Calculated properties

| Formula | Space group | Case | Method | Remark | Conduction band minimum below the vacuum level [eV] |
|---|---|---|---|---|---|
| ordered Mg0.5Hg0.25Zn0.25Se | #121 | (110) surface, top layer HgZnSe2, then Se, from the bulk band edges | HSE06 hybrid DFT | - | 4.55 |
| Cu2 Gd1 O4 | #15 | (11-1) surface, top layer O, then GdO, from the bulk band edges | r2SCAN meta-GGA | - | 4.39 |
| Ti2Ni2GaSb | I-42d | (101) surface, ending in TiSb over Ni and TiGa, from the bulk band edges | HSE06 hybrid DFT | - | 3.95 |
| Rb2UO2Cl4·2H2O | P-1 | (001) surface, ending in H (out of ClH) over OH, Cl (out of ClH) and Rb, from the bulk band edges | r2SCAN meta-GGA | - | 5.20 |
| Ba2 O7 V2 | #12 | (11-1) surface, top layer 2 O, then V, from the bulk band edges | HSE06 hybrid DFT | - | 2.96 |
| Sr7CaPt2O12 | R32 | (11-20) surface, ending in 2 Sr over 2 O, from the bulk band edges | HSE06 hybrid DFT | - | 0.15 |
| Al8 Ge3 Sr14 | #148 | (10-11) surface, top layer Sr2Al (out of Sr3Al2), then Al, from the bulk band edges | HSE06 hybrid DFT | - | 2.86 |
| Bi1 Ge1 Te3 | #162 | (10-12) surface, top layer Te, then Te, BiGe, Te and Te, from the bulk band edges | r²SCAN+rVV10 | - | 4.51 |
| Er(SeO3)Cl | Pnma | (001) surface, ending in OCl over Se, from the bulk band edges | HSE06 hybrid DFT | 4f levels left out | 2.47 |
| CuAu-ordered Ga0.5Al0.5N | - | (100) surface, top layer AlN, then GaN, from the bulk band edges | r2SCAN meta-GGA | - | 2.72 |
| Cu4CdZnSn2S8 | P-42m | (001) surface, ending in half a plane of Cu over 2 S and ZnSn, from the bulk band edges | r2SCAN meta-GGA | - | 4.61 |
| Ag1 C2 O6 Y1 | #15 | (22-1) surface, top layer O, then O and 2 O, from the bulk band edges | HSE06 hybrid DFT | - | 2.64 |
| UH12C8O6 | #2 | (001) surface, top layer half a plane of U, then O, from the bulk band edges | HSE06 hybrid DFT | - | 1.89 |
| half-Heusler TmNiBi | - | (110) surface, top layer TmNiBi, then TmNiBi, from the bulk band edges | r2SCAN meta-GGA | 4f levels left out | 3.39 |
| Ba1 Ge2 P2 | #105 | (001) surface, top layer Ba, then 2 Ge, from the bulk band edges | r2SCAN meta-GGA | - | 2.03 |
| ordered ZnSnSb0.5P1.5 | #5 | (100) surface, top layer half a plane of SbP, then Sn, from the bulk band edges | r²SCAN+rVV10 | - | 4.35 |
| NdFe3(BO3)4 | R32 | (10-11) surface, ending in O over O and Fe, from the bulk band edges | r²SCAN+U | 4f levels left out | 4.75 |
| Cl4 S1 Sm2 | #15 | (311) surface, top layer 2 Cl, then SCl, from the bulk band edges | r2SCAN meta-GGA | 4f levels left out | 3.57 |
| Ca1 O8 Zn7 | #156 | (11-20) surface, top layer O, then Zn4O2, from the bulk band edges | HSE06 hybrid DFT | - | 4.40 |
| In2Sn3S7 | P21/m | (102) surface, ending in S over S and InSnS2, from the bulk band edges | r2SCAN meta-GGA | - | 4.60 |
| O4 V1 Zr1 | #13 | (11-1) surface, top layer O, then 2 O, from the bulk band edges | HSE06 hybrid DFT | - | 4.19 |
| Fe3 O14 P4 Sr1 | #14 | (010) surface, top layer O (out of FeO2), then O, P, O, FeO (out of FeO2) and O, from the bulk band edges | HSE06 hybrid DFT | - | 3.50 |
| Ba5 Bi2 O11 | #5 | (001) surface, top layer half a plane of O, then Ba, O and 2 O, from the bulk band edges | HSE06 hybrid DFT | - | 1.32 |
| ordered Sr3BiAs0.5P0.5 | #14 | (001) surface, top layer half a plane of Sr2Bi2, then 2 Sr, from the bulk band edges | r²SCAN+rVV10 | - | 2.79 |